According to PBEsol ΔSCF on r²SCAN geometries, the Sc_Al–Nᵢ complex in wurtzite aluminum nitride (charge -1, atom: Sc with 5 N at 2.05 to 2.11 Å, part of the defect) (remark: such values missed their lab check, which had only other elements) has a ΔEB(Sc 2p) relative to Sc_Al (q = 0) of -1.24 eV.